Computed values

BeH2 [P3221] by HSE06 → heat of formation -0.1 eV/atom [measured: BeH2 (phase not stated): formation enthalpy -19 kJ/mol (298 K)]
β-LiGaO2 by r2SCAN → heat of formation -2.2 eV/atom